With DFT (r2SCAN), we obtain for AlBP2 in P3m1 (-1% biaxial strain in the (11-20) plane) an electron effective mass m* of 0.29 mₑ.

Calculations on antifluorite Rb2S in Fm-3m with DFT-PBEsol yield a Voigt–Reuss–Hill shear modulus of 8.03 GPa, an aggregate Young's modulus Y (VRH) of 20.91 GPa, an elastic stiffness coefficient c$_{11}$ of 31.35 GPa, an elastic stiffness coefficient c$_{12}$ of 10.84 GPa and an elastic stiffness coefficient c$_{44}$ of 6.81 GPa.

Calculations on antifluorite lithium telluride with DFT-PBEsol yield a Voigt–Reuss–Hill shear modulus of 18.75 GPa, an aggregate Young's modulus Y (VRH) of 45.83 GPa, an elastic stiffness coefficient c$_{11}$ of 48.21 GPa, an elastic stiffness coefficient c$_{12}$ of 17.15 GPa, an elastic stiffness coefficient c$_{44}$ of 21.26 GPa and a Γ-point frequency of the computational cell's topmost phonon branch of 399.1 cm⁻¹.

With GW (G₀W₀@PBEsol), we obtain for ordered AlAs$_{0.5}$Sb$_{0.5}$ in P$\bar{4}$m2, No. 115 a theoretical E$_{gap}$ of 1.2 eV.

Calculations on rock-salt BaSe in Fm-3m (-1.5% uniaxial strain along [110], other dimensions held) with PBEsol+SOC yield a directionally averaged hole effective mass (harmonic mean) of 0.396 mₑ.

With DFT-PBEsol, we obtain for Ta$_2$VN$_3$ in P$\bar{6}$m2, No. 187 (remark: without LO-TO splitting) an ω$_{max}$(Γ) of 644 cm⁻¹.

With DFT (r2SCAN), we obtain for CsAu$_3$Te$_2$ in P$\bar{3}$m1, No. 164 a directionally averaged hole effective mass (harmonic mean) of 0.944 mₑ.

With DFT-PBEsol, we obtain for TaWMoP$_3$ in P3m1, No. 156 a B$_0$ of 236 GPa.